vacancy-compensated Ba-doped Pca2₁ Hf$_{0.75}$Zr$_{0.25}$O$_2$, Ba on 3.12% of cation sites and vacancies on 1.56% of O sites, cell and ions relaxed to zero stress, single Hf$_{23}$Zr$_8$BaO$_{63}$ SQS cell; HSE06 (remark: not checked against measurements); ε$_∞$ (mean) 4.46
NiSi (MnP-type), (110) twin boundary, Zn on Si site, most compressed Si substitutional site, solute coverage 1/0.68 nm⁻²; r2SCAN (remark: not checked against measurements); segregation energy E$_{seg}$ (zero: solute substituting in bulk NiSi, negative: bound) -0.35 eV
wurtzite AlN with 25% B on the cation sublattice, the B atoms occupying only every other basal plane, stress-free conditions, Al$_{36}$B$_{12}$N$_{48}$ computational cell, 48 formula units reversing polarization by the lowest-barrier unconstrained path located; HSE06 on r²SCAN+rVV10 geometries; theoretical E$_{gap}$ (at the transition state) 4.28 eV
WBr* → W* + Br* on Si-terminated tetragonal WSi$_2$(112); RPBE//rev-vdW-DF2; reaction barrier measured from the adsorbed reactant 1.29 eV
reaction Si(CH3)(N(C(CH3)(NCH3))(CH3))* → Me-amd* + SiCH3* on Ir(111), Me-amd: N,N'-dimethylacetamidinate; r²SCAN+rVV10//rev-vdW-DF2 (remark: not checked against measurements); reaction energy for separately adsorbed reactants and products -0.43 eV
Mo(CH$_3$)Cl$_4$(ads) on Mo(321); RPBE//rev-vdW-DF2 (remark: the same calculation in rev-vdW-DF2 missed its lab check; some starts fell apart, so it may be short-lived); formation energy ΔE$_f$ with respect to solid molybdenum and gaseous CH$_4$, HCl and H$_2$ -3.59 eV
the reaction Al(acac)(CH3)2* → Al(CH3)2* + acac* on Ru(0001), acac: acetylacetonate; optB88-vdW//rev-vdW-DF2 (remark: the same calculation in rev-vdW-DF2 missed its lab check; only an estimate, as no saddle converged; further bonds break past the saddle); E$_{TS}$ relative to the gas-phase reactant -1.04 eV
W in Im$\bar{3}$m, stretched along [111] with all other stress components relaxed to a constant 2 GPa hydrostatic tension, stress and strain in excess of their hydrostatic values; r2SCAN; min. phonon freq. (22.5% tensile strain, small-supercell q-points, excl. Γ acoustic modes, imaginary if < 0) 2.21 THz
trigonal YOF, Mg replacing Y; DD-RSH-CAM; minimum Mg–F interatomic distance in charge state +2 1.95 Å; magnitude of the Mg displacement from its lattice site for defect charge +2 0.63 Å; minimum Mg–O interatomic distance in charge state +1 2.00 Å; magnitude of the Mg displacement from its lattice site for defect charge +1 0.49 Å; minimum Mg–O interatomic distance in charge state -1 2.03 Å; magnitude of the Mg displacement from its lattice site for defect charge -1 0.38 Å
Ti in P63/mmc, Li on Ti's site at the I2 stacking fault on (0001); RPBE on r²SCAN geometries (remark: not checked against measurements); ΔE$_{seg}$ (site adjacent to the fault plane, nearest position, negative = segregation favored) -0.111 eV
encounter complex for gas-phase conversion of TaBr₅ and AlCl₃ into TaBr₄Cl and AlBrCl₂ by ligand exchange, singlet; PBE0-D3(BJ)//ωB97X-D3(BJ) (remark: not checked against measurements); H − H(separated reactants) at 298 K -57.8 kJ/mol
gas-phase dissociation Mo(NtBu)Cl → Mo(NtBu) + Cl; B2GP-PLYP-D3(BJ)//ωB97X-D3(BJ) (remark: not checked against measurements; a ground state's spin is unsure; spin-contaminated); bond dissociation energy at 0 K 5.05 eV
CH$_3$CCC(CH$_3$)O_ads → CH$_3$C(O)CCCH$_2$_ads + H_ads step on the Ru/Si-terminated surface of CsCl-type RuSi(110); optB88-vdW//rev-vdW-DF2 (remark: the same calculation in rev-vdW-DF2 missed its lab check); reaction barrier measured from the adsorbed reactant 0.92 eV; E$_{TS}$ relative to the gas-phase reactant -1.70 eV
monoclinic (P21/c) Hf$_{0.5}$Zr$_{0.5}$O$_2$ where La occupies 3.12% of the cation sites and F occupies 1.56% of the anion sites, cell and ions relaxed to zero stress, single Zr$_{16}$Hf$_{15}$LaO$_{63}$F SQS cell; r²SCAN+rVV10; mean Bader charge on La atoms 2.16 e; mean Bader charge on Hf atoms 2.72 e; mean Bader charge on Zr atoms 2.68 e; mean Bader charge on O atoms -1.35 e; mean Bader charge on F atoms -0.80 e
Ge on S's site in free-standing monolayer 1T-HfS2; HSE06 (remark: such values missed their lab check); (0/-1) thermodynamic transition level above the valence band edge 1.86 eV; (0/-1) thermodynamic transition level below the conduction band edge 0.32 eV; (0/-1) charge transition level relative to the vacuum level -5.19 eV; (-1/-2) thermodynamic transition level above the valence band edge 2.20 eV; (-1/-2) thermodynamic transition level below the conduction band edge -0.02 eV; (-1/-2) charge transition level relative to the vacuum level -4.86 eV
beta-Si3N4 in P63/m, Se on N's site, 2c (on the threefold axis) N site, charge +1; HSE06 (remark: its small supercell probably lowers the symmetry); Se self-force constant along the softest principal axis 6.7 eV/Å²; on-site force constant of Se along the intermediate principal axis 30.7 eV/Å²; on-site force constant of Se along the stiffest direction 30.7 eV/Å²
4H-SiC in P63mc, Ir on Si's site, on the hexagonal site of Si, net spin 1 μB at charge 0 and 2 μB at charge -1; HSE06 (remark: such values missed their lab check); Franck–Condon shift d$_{FC}$ in charge state 0, from the geometry of charge state -1 0.29 eV; Huang–Rhys factor for lattice relaxation after the charge-state change -1 → 0, evaluated in charge state 0 4.2; accepting-mode phonon energy ħΩ for charge state 0, along the 0/-1 configuration coordinate 58 meV; Franck–Condon shift d$_{FC}$ in charge state -1, from the geometry of charge state 0 0.29 eV; Huang–Rhys factor for lattice relaxation after the charge-state change 0 → -1, evaluated in charge state -1 4.2; accepting-mode phonon energy ħΩ for charge state -1, along the 0/-1 configuration coordinate 60 meV
amorphous In-Ga-Zn oxide (In:Ga:Zn = 4:1:1), Zn atom (bonded to 4 O; to 3 O without the defect; 3.58 Å from the defect) at interstitial H (charge -1; as H on metal; nearest metals In at 1.8 Å, In at 1.9 Å, Zn at 3.1 Å, In at 3.3 Å and Ga at 3.3 Å); r2SCAN (remark: such values missed their lab check; a learned potential made the glass; usually not the lowest form at this charge); ⁶⁷Zn quadrupolar coupling constant C_Q -17.5 MHz; η$_Q$ 0.24
face-centered cubic Rh, substitutional Mg; PBEsol (remark: this method missed its lab check); isotropic elastic dipole (positive for lattice expansion) 3.2 eV
2H-MoSe2 in P63/mmc, Na on Mo's site; HSE06 (remark: this charge state isn't settled); minimum Na–Se interatomic distance in charge state 0 2.67 Å; magnitude of the Na displacement from its lattice site for defect charge 0 0.05 Å; minimum Na–Se interatomic distance in charge state -1 2.67 Å; magnitude of the Na displacement from its lattice site for defect charge -1 0.01 Å; minimum Na–Se interatomic distance in charge state -2 2.66 Å; magnitude of the Na displacement from its lattice site for defect charge -2 0.02 Å
dissociation of Ta(CH$_3$)$_3$Cl$_2$* into Ta(CH$_3$)$_3$Cl* and Cl* on N-terminated ε-TaN(10$\bar{1}$1); optB88-vdW//rev-vdW-DF2 (remark: the same calculation in rev-vdW-DF2 missed its lab check; it probably has a faster way to split); reaction barrier measured from the adsorbed reactant 0.21 eV; E$_{TS}$ relative to the gas-phase reactant -3.30 eV
α-quartz SiO$_2$, Mg at an interstitial site, in the lowest-energy configuration along its migration path; r2SCAN (remark: not checked against measurements); lowest principal value of the elastic dipole tensor for q = +2, E$_F$ = E$_{VBM}$ (positive = expansive) -2.3 eV; intermediate principal value of the elastic dipole tensor (positive = expansive) for charge state +2, Fermi level at the VBM -0.7 eV; largest elastic dipole eigenvalue at charge +2, Fermi energy at the valence-band maximum (positive if the lattice expands) 4.6 eV
Ag in place of one Si atom 0.6 Å below the Co/Si-terminated CoSi(100) surface, Ag relaxes off the site; rev-vdW-DF2 (remark: this method missed its lab check on pure metals; the clean slab may be magnetic); formation energy of substitutional Ag on the Si site (referenced to the elemental solids) 2.07 eV
splitting of the Si–Si linkage of SiH$_3$-SiH$_3$ (a cluster representing silicon) by H$_3$PO$_4$ dissolved in water, extra explicit H2O: 3, etchant: 1 mol/L, pathway: direct, no adduct; r²SCAN-D4/SMD//B3LYP-D4 (remark: this method missed its lab check); Gibbs free energy barrier at 25 °C (largest rise from the reactants or any preceding minimum) 126.6 kJ/mol; log10 of the per-bond transition state theory rate in s⁻¹ at 25 °C in 1 M etchant -9.4